First-principles data

* HgGeSb<sub>2</sub> (R3m), +0.8% strain applied along the [0001] axis: PBEsol density of states within about 0.2 eV of the Fermi level 0.331 states/eV per atom, energy relative to the unstrained cell 0.339 meV/atom, uniaxial stress, positive in tension 0.389 GPa
* Nb<sub>4</sub>P<sub>2</sub>O (P-6m2), at 8 gigapascals: rSCAN density of states within about 0.2 eV of the Fermi level 0.436 states/eV per atom
* VWTe<sub>4</sub>, 2D sheet: WC density of states within about 0.2 eV of the Fermi level 0.468 states/eV per atom, spin polarisation near the Fermi level -27.45 %, largest spin moment on one atom 0.855 μB
* NbWS<sub>3</sub>Te (P3m1), biaxially strained by -3% in the (0001) plane, cell otherwise fixed: rev-vdW-DF2 density of states within about 0.2 eV of the Fermi level 0.347 states/eV per atom
* Hf<sub>2</sub>CrN<sub>3</sub> (P-3m1): PBE density of states within about 0.2 eV of the Fermi level 0.316 states/eV per atom, spin polarisation near the Fermi level -7.23 %, largest spin moment on one atom 1.956 μB
* fluorite-type LaH<sub>2</sub> (Fm-3m): PBE+D3(BJ) density of states within about 0.2 eV of the Fermi level 0.318 states/eV per atom, mean Fermi velocity 5.074 10⁵ m/s
* Co<sub>5</sub>Cu (P-3m1), +1.6% (0001) biaxial strain: WC density of states within about 0.2 eV of the Fermi level 1.086 states/eV per atom, spin polarisation near the Fermi level -69.61 %, largest spin moment on one atom 1.718 μB
* Ta2NbWMo2 (Cmm2), +1% biaxial strain in the (100) plane: r2SCAN+SOC density of states within about 0.2 eV of the Fermi level 0.696 states/eV per atom
* Pt<sub>2</sub>CuAl (P4/mmm), +3.6% strain applied along the [001] axis: r2SCAN+rVV10 density of states within about 0.2 eV of the Fermi level 0.218 states/eV per atom
* ordered W<sub>0.5</sub>Mo<sub>0.5</sub>Si<sub>2</sub> (Cmmm): PBEsol (remark: doubtful) density of states within about 0.2 eV of the Fermi level 0.088 states/eV per atom
* ordered PdSn<sub>0.5</sub>Si<sub>0.5</sub> (Pmn2<sub>1</sub>): rev-vdW-DF2 density of states within about 0.2 eV of the Fermi level 0.269 states/eV per atom
* ZrCrN<sub>2</sub> (P-6m2): LAK (remark: doubtful) density of states within about 0.2 eV of the Fermi level 0.329 states/eV per atom
* Mo<sub>2</sub>Ru<sub>3</sub> (P-3m1), at 5 gigapascals: PBE density of states within about 0.2 eV of the Fermi level 0.970 states/eV per atom
* CuNi<sub>3</sub>Sn<sub>2</sub>Bi (Cm): PBEsol density of states within about 0.2 eV of the Fermi level 0.511 states/eV per atom
* MgO<sub>2</sub> (Fm-3m): RPBE density of states within about 0.2 eV of the Fermi level 1.177 states/eV per atom, mean Fermi velocity 3.647 10⁵ m/s, energy relative to the Pa-3 structure 630.4 meV/atom
* Mo<sub>3</sub>Co (Pm-3n): r2SCAN density of states within about 0.2 eV of the Fermi level 0.864 states/eV per atom, spin polarisation near the Fermi level -18.03 %, largest spin moment on one atom 1.740 μB
* NbZr<sub>2</sub>O<sub>6</sub> (P-3m1), -0.5% (11-20) biaxial strain: PBE density of states within about 0.2 eV of the Fermi level 0.663 states/eV per atom, energy relative to the unstrained cell 0.686 meV/atom, mean in-plane stress, positive in tension -1.794 GPa
* Mo<sub>3</sub>Cr<sub>3</sub>Ga<sub>2</sub> (R32), at the lattice parameters of Mo<sub>3</sub>Cr<sub>3</sub>Si<sub>2</sub>: PBEsol density of states within about 0.2 eV of the Fermi level 0.590 states/eV per atom
* D022 TaAl3 (I4/mmm), at 4 GPa: PBEsol density of states within about 0.2 eV of the Fermi level 0.149 states/eV per atom, Drude plasma energy (mean over directions) 2.002 eV, Drude plasma energy (in the basal plane) 1.962 eV, Drude plasma energy (along c) 2.078 eV, resistivity times mean free path, ρλ (mean over directions) 50.45 10⁻¹⁶ Ω m², resistivity times mean free path, ρλ (in the basal plane) 56.48 10⁻¹⁶ Ω m²
* MnFeNi<sub>2</sub> (Pmmm), +2.4% (001) biaxial strain: WC (remark: not the ground state) density of states within about 0.2 eV of the Fermi level 1.295 states/eV per atom, mean Fermi velocity 2.249 10⁵ m/s, spin polarisation near the Fermi level 38.97 %, largest spin moment on one atom 2.313 μB
* TiIrSi<sub>2</sub> (P4/mmm): r2SCAN density of states within about 0.2 eV of the Fermi level 0.461 states/eV per atom, mean Fermi velocity 4.826 10⁵ m/s
* rock salt InSb, +1% (001) biaxial strain: r2SCAN density of states within about 0.2 eV of the Fermi level 0.617 states/eV per atom, mean Fermi velocity 9.707 10⁵ m/s, energy relative to the unstrained cell 2.155 meV/atom, mean in-plane stress, positive in tension 1.145 GPa
* Cu<sub>6</sub>SnSb (Pmm2), +3% strain applied along the [001] axis: BLYP (remark: doubtful: it relaxed to a cell whose proportions differ from the given one's by over 8%) density of states within about 0.2 eV of the Fermi level 0.313 states/eV per atom, energy relative to the unstrained cell 1.068 meV/atom, uniaxial stress, positive in tension 0.730 GPa
* FeCoPdNi (Pmmm): r2SCAN density of states within about 0.2 eV of the Fermi level 0.445 states/eV per atom, mean Fermi velocity 4.802 10⁵ m/s, spin polarisation near the Fermi level -37.30 %, largest spin moment on one atom 3.112 μB
* B<sub>2</sub>NAs (P3m1), at the lattice parameters of B<sub>2</sub>NP: LDA density of states within about 0.2 eV of the Fermi level 0.073 states/eV per atom
* ordered RuBr<sub>1.5</sub>I<sub>1.5</sub> (Amm2), -0.8% (100) biaxial strain: PBE density of states within about 0.2 eV of the Fermi level 0.777 states/eV per atom
* MoReS<sub>4</sub> (P-6m2): rev-vdW-DF2 density of states within about 0.2 eV of the Fermi level 0.618 states/eV per atom
* Co3Ir (Pmm2), +3% biaxial strain in the (001) plane: PBEsol density of states within about 0.2 eV of the Fermi level 1.085 states/eV per atom, spin polarisation near the Fermi level -37.76 %, largest spin moment on one atom 1.923 μB
* 4H hexagonal Ag: PBE density of states within about 0.2 eV of the Fermi level 0.273 states/eV per atom, mean Fermi velocity 13.56 10⁵ m/s
* ScTiO<sub>3</sub> (R-3c), at the lattice parameters of ScYO<sub>3</sub>: r2SCAN density of states within about 0.2 eV of the Fermi level 0.707 states/eV per atom, spin polarisation near the Fermi level 100 %, largest spin moment on one atom 0.772 μB
* gamma-Nb<sub>4</sub>N<sub>3</sub>, biaxially strained by -2.4% in the (001) plane, cell otherwise fixed: LDA density of states within about 0.2 eV of the Fermi level 0.363 states/eV per atom, energy relative to the unstrained cell 37.88 meV/atom, mean in-plane stress, positive in tension -23.15 GPa
* TaSiC<sub>2</sub> (P6<sub>3</sub>mc): LDA density of states within about 0.2 eV of the Fermi level 0.346 states/eV per atom